Co_Zn^{0} (12-fold site) in HfCo4Zn8 [C2/m, #12] (26-atom cell) was studied in r2SCAN, where its density of states within about 0.4 eV of the Fermi energy equals 0.469 states/eV per atom, its DOS spin polarization near EF equals -18.39 %, its M_tot per cell equals 13.46 μB and its maximum atom-resolved spin moment equals 1.817 μB.